crystal & space group & system & functional & remark & result \\
\hline
Fe6Si6Ti & P6/mmm & - & PET-OMat-S (machine-learned potential) & without LO-TO splitting & highest zone-center phonon frequency 477 cm⁻¹ \\
MnO3Ru & R3c & biaxially strained by -1% in the (0001) plane & CHGNet 0.3.0 (machine-learned potential) & - & volume 11.0 Å³ per atom \\
aluminium arsenate (AlAsO4) & I-4 & -1% [001] uniaxial strain & GW (G0W0 from PBE) & - & calculated band gap 7.68 eV \\
Cd3In2O8Sn & Cm & - & SevenNet-0 (machine-learned potential) & - & lowest optical phonon at the zone centre (negative if imaginary) 47.91 cm⁻¹ \\
ordered Mg0.5Cd0.25Zn0.25Te & P1 & - & PET-OMAD-S (machine-learned potential) & - & volume 32.2 Å³ per atom \\
ordered W0.5Mo0.5SSe & P3m1 & +2% [11-20] uniaxial strain & PET-OMat-S+D3(BJ) (machine-learned potential) & - & energy relative to the unstrained cell 4.163 meV/atom; uniaxial stress, positive in tension 3.505 GPa \\
ordered Ge0.8Si0.2 & Imma & biaxially strained by -0.75% in the (010) plane & PBEsol & - & energy relative to the unstrained cell 1.351 meV/atom; mean in-plane stress, positive in tension -1.288 GPa \\
AlIn2Ga3N6 & Cm & - & PET-OMAD-S (machine-learned potential) & - & volume 12.5 Å³ per atom \\
3C-silicon carbide & F-43m & +1.2% [110] uniaxial strain & Tersoff (force field) & - & energy relative to the unstrained cell 2.249 meV/atom; uniaxial stress, positive in tension 5.947 GPa \\
ordered Ge0.25Si0.75O2 & Immm & +2.25% biaxial strain in (001), no Poisson relaxation & MACE-MPA-0 (machine-learned potential) & - & energy relative to the unstrained cell 19.93 meV/atom; mean in-plane stress, positive in tension 15.88 GPa \\
ordered Si0.5Ge0.5 & I-4m2 & keeping the SiSn lattice & PBEsol & - & mean distance to the nearest neighbour 2.754 Å; mean distance from the Ge site to its 6 nearest neighbours 2.833 Å \\
AgIn2NaS4 & C2/m & - & PET-MAD-S 1.6+D3(BJ) (machine-learned potential) & without LO-TO splitting & highest zone-center phonon frequency 297 cm⁻¹ \\
O9Pb3Ti2Zr & Pm & - & revPBE & doubtful: it includes the strain energy of another functional's geometry & formation energy -2.35 eV per atom \\
MoSe4Ta & - & two-dimensional (2D) nanosheet, +2% in-plane uniaxial strain perpendicular to the shortest lattice vector & r²SCAN & - & work function 5.62 eV \\
GeSi8Sn3 & Cm & uniaxial [010] strain of +2%, laterally clamped & PBEsol & - & mean distance to the nearest neighbour 2.434 Å; shortest distance from Sn to its first shell of neighbours 2.556 Å; longest distance from Sn to its first shell of neighbours 2.629 Å \\
CoTaW2 & F-43m & - & LDA & not the ground state & density of states within about 0.2 eV of the Fermi level 0.979 states/eV per atom; mean Fermi velocity 2.769 10⁵ m/s; spin polarisation near the Fermi level -1.37 %; largest spin moment on one atom 1.011 μB \\